Computed values

Within the learned potential PET-MAD (at r²SCAN's structures), Sc3IrC4 (C2/m) is found to have a formation energy calculated with a machine-learned force field (MLFF) of -0.625 eV/atom, a ML-potential energy above hull E_hull (own composition excluded from the hull) of -12 meV/atom and a ML-potential pressure P at the DFT lattice parameters of 0.5 GPa.